Computed values

1. delafossite YCuO2 [R-3m], (10-10) surface, 5.1 Å film: r2SCAN (remark: doubtful: it includes the strain energy of another functional's geometry) surface energy 1.98 J/m²
2. InLuI6 [C2, monoclinic], nanosheet, 1-layer: HSE06+D3 calculated smallest direct gap 2.777 eV, hole mass (harmonic mean over directions) 0.666 m_e
3. orthorhombic CuGeO3 [Pmma], H substituting for O (3-fold site), 1 in 18: r2SCAN+rVV10 (remark: not the ground state) net spin moment of the cell 5 μB, largest spin moment on one atom 0.713 μB
4. AlCuAg2Sc4 [R-3m, rhombohedral], neutral vacant Sc site (VSc) (8-fold site), 32-site supercell, all Δμ = 0 relative to the elemental phases: HSE06 (remark: doubtful: it includes the strain energy of another functional's geometry) defect formation energy 2.09 eV
5. MnNaRb2O4 [P21/m, monoclinic], (010) face, 14.9 Å thin film: PBEsol ionization potential 3.39 eV
6. Y5Te, slab model of the (110) surface, ~13 Å thick, outermost Y replaced by La: r2SCAN work function 2.90 eV
7. SrS2O6 [R3], sheet, 3 layers: SevenNet-0+D3(BJ) (machine-learned potential) cleavage energy 0.11 J/m²
8. Al4PAs3 [P3m1], (11-20) surface, 6.0 Å film: LDA ionization potential 5.63 eV
9. Al2LaBaGe2 [P-3m1, trigonal], Hg substitutional on Al (HgAl), sublattice concentration 1/8: HSE06 density of states within about 0.4 eV of the Fermi level 0.369 states/eV per atom
10. ScZr9In2 [P4/mmm], Sn substituting for In, 1 in 4: PBEsol substitution energy -0.56 eV
11. Ni2Co3Si5 [P4/mmm, tetragonal]: PBEsol density of states within about 0.2 eV of the Fermi level 0.663 states/eV per atom, shear modulus (Hill average) 41.40 GPa, Young's modulus (Hill average) 116.8 GPa, elastic constant C11 242.6 GPa, elastic constant C12 215.3 GPa, elastic constant C13 197.0 GPa
12. SnRhRuY [F-43m, cubic]: PET-MAD-S 1.6 (machine-learned potential) volume 17.8 Å³ per atom
13. TaSi4C5 [P3m1, trigonal], Ga substitutional on Ta (GaTa), sublattice concentration 1/4: GFN1-xTB (tight binding) density of states within about 0.4 eV of the Fermi level 0.184 states/eV per atom
14. AlMgB4 [P6/mmm, hexagonal], Sn substitutional on Mg (SnMg), sublattice concentration 1/4: WC density of states within about 0.4 eV of the Fermi level 0.110 states/eV per atom
15. Zn4Pt5Sc [P4/mmm, tetragonal], (110) face, 6.1 Å thin film: HSE06 (remark: doubtful: it includes the strain energy of another functional's geometry) surface energy 1.54 J/m²
16. Ac2SiBr2 [P-3m1, trigonal], nanosheet, 2-layer: r2SCAN+D3(BJ) mean distance to the nearest neighbour 3.192 Å, height between the outermost atoms 16.98 Å, mean spacing of the layers 9.889 Å
17. MgO [P63mc]: HSE06 calculated band gap 5.24 eV [observed: MgO (NaCl type, Fm-3m): band gap 8.0 eV]
18. La2MnGaO6 [R-3]: v2-sregTM calculated band gap 0.00 eV
19. AgH3NBr [P21/m], (010) surface, 14.8 Å film: HSE06 calculated band gap 3.73 eV
20. PbLa2O5 [Pbam, orthorhombic]: GW (G0W0@PBE) calculated band gap 1.69 eV
21. AlGa2ScO6 [C2/c, monoclinic], (001) face, 7.7 Å thin film: PBEsol electron affinity 4.04 eV
22. Al2AgNaSe4 [I-4, tetragonal]: PBEsol (remark: doubtful: the cell and its end members may not have kept one structure) energy of mixing from AgAlSe2 and NaAlSe2 in the I-42d structure 17.15 meV/atom
23. Al2Nb2Ti3 [R-3m, rhombohedral], (10-11) face, 7.6 Å thin film: r2SCAN+rVV10 density of states within about 0.2 eV of the Fermi level 1.250 states/eV per atom
24. Pb3S2I2, slab model of the (110) surface, around 12 Å in thickness, indices relative to the ordered structure's axes, outermost Pb exchanged for Sn: PBEsol mean distance to the nearest neighbour 2.791 Å, height between the outermost atoms 10.35 Å, distance from a replaced site to the nearest atom of the rest of the film 2.500 Å
25. Ti6PdIn [Pm-3], neutral Ti-on-Pd antisite, 32-atom cell: r2SCAN+SOC density of states within about 0.4 eV of the Fermi level 1.329 states/eV per atom
26. BiSbAsP [P1, triclinic]: vdW-DF2 calculated band gap 0.00 eV
27. Ga4Rh5Ti [P4/mmm, tetragonal], (101) face, 11.5 Å thin film: HSE06 calculated band gap 0.00 eV
28. chalcopyrite SnMgSb2, (110) face, 9.2 Å thin film: LDA ionization potential 4.99 eV
29. In4Hf3 [P4/mbm, tetragonal]: r2SCAN lattice constant a 10.21 Å, lattice constant c 3.113 Å, density 10.18 g/cm³, mean distance to the nearest neighbour 3.049 Å, mean distance from Hf to its 10 nearest neighbours 3.094 Å
30. Ti3TaSr4O12 [Im-3m, cubic], neutral vacant Ti site (VTi), periodic cell with 40 atoms: HSE06 density of states within about 0.4 eV of the Fermi level 0.301 states/eV per atom
31. Ag5LiY4La2 [I4/mmm, tetragonal]: PET-OMat-S (machine-learned potential) shear modulus (Hill average) 19.09 GPa, Young's modulus (Hill average) 50.94 GPa, highest zone-centre vibration of the computed cell 301.2 cm⁻¹, energy of mixing from LaY2Ag3 and LaY2Li3 in the P4/mmm structure -8.010 meV/atom, Poisson's ratio (Hill average) 0.335, longitudinal speed of sound in a polycrystal 3.469 km/s
32. 2H-AlCuO2 [P63/mmc, hexagonal]: PBEsol+DMFT largest lasting moment of a d shell in the paramagnet 0.004 μB, largest instantaneous moment of a d shell 0.365 μB